Simulation summary

crystal; symmetry; system; theory; magnetic moment of Fe (on the site nearest the fault plane) [μB]; magnetic moment of Fe (far from the fault) [μB]
rhodium aluminide (RhAl); Pm-3m; Fe_Rh at the (110) APB, with a shift of 1/2[1-11], after sliding sideways from the ideal structure; r²SCAN; 2.50; 0.75